When a Nb substitutional on Ti (NbTi) in tetragonal Ti<sub>2</sub>TaCo<sub>3</sub> (P4/mmm) (substituted fraction x = 1/8) is calculated with PBEsol, the density of states within about 0.4 eV of the Fermi energy is 1.104 states/eV per atom. We ran HSE06 on tetragonal ordered In<sub>0.8</sub>Ga<sub>0.2</sub>P (I-4) and found that its calculated electronic band gap is 1.6 eV. In the lab, In0.8Ga0.2P (alloy, F-43m) shows a band gap of 1.54 eV (single crystal, 300 K, direct, absorption). When a (110) film of iron tetraphosphide (FeP<sub>4</sub>) (thickness ≈ 9 Å, As substituted for the outermost P) is calculated with r²SCAN, the E<sub>vac</sub> − E<sub>CBM</sub> is 4.3 eV. When the (10-10) surface of ScRh4Ga3 (R-3m) (3.7 Å film) is calculated with HSEsol (remark: doubtful), the density of states within about 0.2 eV of the Fermi energy is 0.447 states/eV per atom.